Crystal; Symmetry; Case; Method; Remark; Result; experiment
ordered NbS₀.₅Se₁.₅; -; isolated sheet; optB86b-vdW; doubtful; density of states N(E) averaged over approximately EF ± 0.4 eV 0.673 states/eV per atom; -
CoB; -; (100) slab, thickness t ≈ 8 Å; LDA; -; density of states N(E) averaged over approximately EF ± 0.2 eV 0.734 states/eV per atom; -
GeSi4C; Cm; (010) surface, 5.4 Å film; PET-MAD-S 1.6 (machine-learned potential); -; surface formation energy 1.46 J m⁻²; -
HfZr3O8; Amm2; -; PBE+U; -; average electron effective mass 0.83 m_e; -
WSeTe; P-6m2; Bi substituting for Se, 1 in 8; LDA; doubtful: it includes the strain energy of another functional's geometry; substitution energy E_sub 2.32 eV; -
NiSi₂; Fm3̄m; (111) face, 9.3 Å thick; rev-vdW-DF2; -; density of states N(E) averaged over approximately EF ± 0.2 eV 0.344 states/eV per atom; -
chalcopyrite ZnSiP₂; -; (110) face, 7.6 Å thick; HSE06@PBE; -; ionization energy 6.04 eV; -
C; Ia3̄; -; GGA-PBEsol; -; calculated band gap Eg 2.45 eV; C (diamond, Fd-3m): band gap = 5.45 eV (298 K)
ordered Cs₀.₅Na₀.₅F; R3̄m; (112̄0) face, 3.8 Å thick; GGA-PBE; -; "average distance from each atom to its closest neighbor 2.356 Å; extent of the slab's atomic coordinates along the surface normal 2.606 Å; shortest nearest-neighbor distance 2.215 Å"; -
SnMoS₂Se₂; P3m1; neutral missing Mo atom (site 2 of 2), 36-atom simulation cell; LDA; -; density of states N(E) averaged over approximately EF ± 0.4 eV 0.375 states/eV per atom; -
SnSi3; P-6m2; Sb substituting for Si (next to 4 Si), 1 in 24; GGA-PBEsol; doubtful: it includes the strain energy of another functional's geometry; substitution energy E_sub 0.49 eV; -
NaSnP; P6₃mc; (112̄0) face, 3.9 Å thick; PBE0@PBE; -; ionization energy 4.53 eV; -